H-Si(111) surface with each top Si atom singly terminated, etch step (*Si)GeHCl2 → *SiH + GeCl2(g) (GeCl2 leaving), 1.15 nm² supercell by transition-state theory on HSE06-D3(BJ)//r2SCAN+rVV10 with a ωB97M-V cluster correction (remark: r2SCAN+rVV10 missed its lab check on barriers) => base-10 logarithm of the rate constant k (s⁻¹) for crossing the activation barrier at 25 °C -15.5, base-10 logarithm of the rate constant k (s⁻¹) for crossing the activation barrier at 250 °C -3.4, base-10 logarithm of the rate constant k (s⁻¹) for crossing the activation barrier at 600 °C 3.1